Task: estimate the r²SCAN+rVV10 result for CdSnBr4 (C2/m).
Answer: compression modulus 18 GPa

Task: estimate the r²SCAN+U result for CaLaFeMoO6 (P21).
Answer: compression modulus 177 GPa

Q: What does r²SCAN give for Nb4Ni4Si7 (I4/mmm)?
A: The compression modulus is 211 GPa.

Q: What does r²SCAN give for Sc3OsO (Cmcm)?
A: The compression modulus is 136 GPa.